Simulation summary

Calculations on the Va_Si-H_i associate in 3C-silicon carbide (F-43m) (3C stacking, S = 1 center with charge -1, roughly C_3v-symmetric) with r2SCAN on HSE06 geometries (remark: such values missed their lab check; not corrected for spin contamination) yield a zero-field splitting D (spin-spin part only) of 2003 MHz and a size of the zero-field splitting E (spin-spin part only) of 0.00 MHz.
Calculations on the point defect W_Ti in titanium nitride (Fm-3m) with optB86b-vdW on r2SCAN geometries (remark: not checked against measurements) yield a solution energy (against bulk W and bulk Ti) of 3.46 eV.
Calculations on fluorite AuAl2(110) with 7.8 O atoms per nm², deposited at random and annealed (mean of 2 samples, 153 Å² surface cell) with PBEsol + Boltzmann transport (remark: the same calculation in r2SCAN missed its lab check on pure metals; the bare face reconstructs in this cell) yield a diffuseness 1 - p of electron scattering (share of drift momentum lost, 0 if specular) of 0.858, an added resistivity times thickness per surface of a thick film (averaged over current directions) of 15.08 μΩ cm nm, an added resistivity times thickness per surface of a thick film (current along [1-10]) of 14.98 μΩ cm nm and an added resistivity times thickness per surface of a thick film (current along [001]) of 15.19 μΩ cm nm.
With r2SCAN+rVV10//rev-vdW-DF2, we obtain for CoO(tmeda) adsorbed on Co(0001) (tmeda: tetramethylethylenediamine) (remark: the same calculation in rev-vdW-DF2 missed its lab check) a formation energy (against Co(s), CH4(g), NH3(g), H2O(g) and H2(g)) of 4.22 eV.
Calculations on one Cl2 molecule in amorphous SiO2 of low density (at one cell's bottleneck, in a ring of 10 Si and 10 O atoms, centred 2.81 Å from the nearest atom of the undisturbed glass, closest contact Cl to O 2.98 Å) with r2SCAN+rVV10 (remark: the glass is a bond-switching model) yield a length of the hop over the barrier of 4.1 Å, a largest net move of an atom of the glass in the hop over the barrier of 0.1 Å, a barrier of that single hop from its shallower side (at coarser settings) of 0.10 eV and a barrier of that single hop from its deeper side (at coarser settings) of 0.26 eV.
With transition-state theory on rev-vdW-DF2//r2SCAN+rVV10, we obtain for the reaction O-H* + butanal → O-(butanal·H)* on β-Si3N4(0001) with 6.0 OH and 6.0 NH per nm² (1.50 nm² cell, gas at 10 Pa) (remark: this method missed its lab check on sticking probabilities; an unconfirmed saddle; the product can fall back, so it assumes a further step that takes 1 s; the slab has a lower form; with estimated vibrations) a log10 of the net rate per site in s⁻¹, ignoring competing reactions (150 °C) of -7.2, a log10 of the net rate per site in s⁻¹, ignoring competing reactions (250 °C) of -8.6, a log10 of the net rate per site in s⁻¹, ignoring competing reactions (350 °C) of -9.6 and a log10 of the net rate per site in s⁻¹, ignoring competing reactions (450 °C) of -10.3.
With PBE0-D3(BJ)//ωB97X-D3(BJ), we obtain for vapor-phase PtBr2(CO)2 splitting into neutral PtBr2(CO) and CO fragments (remark: not checked against measurements) a bond dissociation energy at 0 K of 1.83 eV.
With optB88-vdW//rev-vdW-DF2, we obtain for CCCHCHCCHO* dissociation to CCCHCHCCO* + H* at the (111) surface of molybdenum (remark: not checked against measurements) a reaction energy (each species adsorbed separately) of -0.47 eV.